SiOₓ (amorphous, x = 1.75, cell formula Si₄₀O₇₀), reaction Si-Si + NH3 → Si-NH2 + H-Si of one molecule with one Si-Si bond, at one 2.37 Å bond picked for a low transition state, with the attacked Si bonded to 2 O and 2 Si, and the leaving Si to 3 O and 1 Si at angles of 103°, 112° and 117° to the bond
functional: PBE0-D3(BJ) on r2SCAN+rVV10 geometries
remark: the same calculation in r2SCAN+rVV10 missed its lab check on reaction energies; the glass is a bond-switching model; other bonds change too
net reaction energy E_rxn (reference: molecule in vacuum and empty glass matrix, negative values favorable): -0.25 eV

bare Ta(110) surface, ordered monolayer of the phosphonic acid C11H26NO3P (R-PO(OH)2 → RPO3H* + ½ H2, R = 11-aminoundecyl)
functional: optB88-vdW on rev-vdW-DF2 geometries
remark: this kind of calculation missed its lab check
most favourable monolayer density in terms of energy per molecule (of 3.72, 4.35 and 5.21): 4.35 molecules/nm²

gaseous Mo(NtBu)(NMe2), name: (tert-butylimido)(dimethylamido)molybdenum
functional: binary-encounter-Bethe (BEB) theory on G0W0 levels//ωB97X-D3(BJ)
remark: not checked against measurements
kiz (Maxwellian, Te = 2 eV): 1.6e-15 m³/s
kiz (Maxwellian, Te = 3 eV): 9.6e-15 m³/s
kiz (Maxwellian, Te = 5 eV): 5e-14 m³/s
kiz (Maxwellian, Te = 10 eV): 2.3e-13 m³/s

reaction Ni(dmap)2* → Ni(dmap)* + dmap* on Ni/Si-terminated NiSi(111) precovered with 13.0 Si per nm², 1.54 nm² cell, dmap: 1-dimethylamino-2-propoxide
functional: r2SCAN+rVV10//rev-vdW-DF2
remark: this method puts whole depositions too far uphill; the surface itself rearranges; the search may have missed a lower arrangement of the layer
ΔE_rxn (species adsorbed separately): -3.75 eV

amorphous gallium zinc oxide with an atomic Ga:Zn ratio of 1:5, Zn atom (bonded to 4 O; 3.53 Å from the defect) at an O vacancy holding two H (charge +2; as one H on metal and a hydroxyl; the missing O was bonded to 1 Ga and 3 Zn; nearest metals Ga at 1.7 Å, Zn at 2.1 Å, Zn at 2.1 Å, Zn at 2.3 Å and Zn at 3.4 Å)
functional: r2SCAN meta-GGA
remark: such values missed their lab check; a learned potential made the glass
C_Q(⁶⁷Zn): 15.9 MHz
quadrupolar asymmetry: 0.57

GaN, Sc_{Ga}-Cd_{Ga} complex, charge 0, spin 1/2, about Cs symmetry, nucleus: Ga with 4 N at 1.93 to 1.95 Å, 1.95 Å from the atom with the most spin, mean of 2 alike
functional: HSE06 hybrid DFT
remark: the isotropic part lacks core polarization
smallest-magnitude principal value of the ⁶⁹Ga hyperfine tensor: -83.2 MHz
middle principal value of A(⁶⁹Ga) by magnitude: -86.5 MHz
gallium-69 hyperfine parameter along the principal axis of strongest coupling: -86.9 MHz

Al substituting for Si at the coincidence interface of tetragonal MoSi2(110) with Si-terminated 3C-SiC(111), substituting on the most compressed Si site, one solute atom per 0.71 nm², matched at 4:9 surface cells, rotated by 0.1°, SiC strained by -2% and -2.3%
functional: r2SCAN meta-GGA
remark: not checked against measurements; an idealized interface, with no sites tried inside the SiC
segregation energy relative to a substitutional site in bulk MoSi₂ (negative = favorable segregation): 0.53 eV

zircon-type ZrSiO₄, N_{O}-N_{O} complex, charge +1, spin 1/2, about C1 symmetry, nucleus: Si with 3 O at 1.62 Å and 1 N at 1.77 Å, 2.57 Å from the atom with the most spin
functional: HSE06 hybrid DFT
remark: a lower, rearranged state exists
atomic spin population (Voronoi partitioning): 0.027 electrons
Ns↑ − Ns↓ in the atom's PAW sphere: 0.007 electrons
l = 1 component of the spin population in the atom's PAW sphere: 0.016 electrons
d-projected spin magnetization within the atom's PAW sphere: 0.007 electrons

Si(100)-(2×1) with two F atoms per dimer, one at each end, O atom (in CH2O2; bonded to H and C) of reacted HCOOH (inserted into a surface Si-Si bond), coverage 0.85 per nm²
functional: PBEsol ΔSCF on r2SCAN+rVV10 geometries
remark: not checked against measurements; other products may be lower
O 1s binding energy shift relative to O bonded to H and C in gas-phase HCOOH: -1.46 eV

rhombohedral perovskite LaAlO₃, Cᵢ center
functional: G0W0@r2SCAN + r2SCAN relaxation energies
remark: r2SCAN misplaces the host's 4f levels; a lower state may be missing; the host's gap may be too narrow; not converged with the cell's size; not checked against measurements
(1-/2-) double acceptor level above the valence band: 4.29 eV

fluorine substituting for oxygen in amorphous InGaZnO₄ with a low density of 5.24 g/cm³, at an O site originally bonded to Zn at 2.02 Å, Zn at 2.04 Å, In at 2.22 Å, In at 2.23 Å
functional: HISS
remark: a learned potential made the glass; not checked against measurements; one site in one model
Fermi level, counted upwards from the conduction band minimum, at which the ion takes two electrons and parts into a neutral O vacancy and a distant ion (charge +1): 0.43 eV

amorphous In-Ga oxide (In:Ga = 1:2), Ga atom (bonded to 4 O; 2.98 Å from the defect) at interstitial H (charge -1; as H on metal; nearest metals In at 1.7 Å, In at 2.3 Å, Ga at 3.0 Å, In at 3.1 Å and Ga at 3.1 Å)
functional: HSE06 on r2SCAN geometries
remark: such values missed their lab check; a learned potential made the glass; usually not the lowest form at this charge
⁷¹Ga quadrupolar coupling constant C_Q: -24.0 MHz